DFT (PBEsol) run on L10 CuNi(1 1 0) surface (P4/mmm), d_slab = 10.5 Å finished: E_surf = 2.31 J/m²
r2SCAN meta-GGA run on CsI (Fm-3m), (001) surface, 7.6 Å film (remark: doubtful: it includes the strain energy of another functional's geometry) finished: E_surf = 0.08 J/m²
DFT-LDA run on Ag2CuAl (Cm), (010) surface, 8.9 Å film finished: electronic density of states near the Fermi level (within about 0.2 eV) = 0.310 states/eV per atom
vdW-DF-cx run on Be2Cr (P63/mmc), (10-10) surface, 10.9 Å film (remark: doubtful) finished: electron work function = 4.62 eV